Computed values

Crystal, Case, Method, Remark, O K-edge XANES peak energy (peak 5 of 5) [eV]
"amorphous multicomponent oxide with In, Ga and Zn cations in a mole ratio of 2:1:1", "O atom (neighbours In at 2.10 Å (which has 6 O), In at 2.15 Å (5 O), In at 2.19 Å (4 O), In at 2.25 Å (5 O)), undefected host, quenched structure no. 7, broadening width 1 eV, energies corrected to reproduce the experimental peak in ZnO", LAK with a full core hole on r²SCAN geometries, such values missed their lab check; a learned potential made the glass, 545.2